rock-salt HfN [Fm-3m] (compare: structure) was studied in RPBE against the same structure, where its energy in RPBE above the lower structure in its try's report equals 24 meV per atom. Within r²SCAN+rVV10, boehmite (AlO(OH)) [Cmc21] is found to have a calculated band gap of 6.16 eV. Within r²SCAN+rVV10, CsSn2I4Br [I4/mcm] is found to have a formation energy of -0.92 eV/atom. CdAs2O6 [P-31m] was studied in r²SCAN, where its static dielectric constant equals 10.5.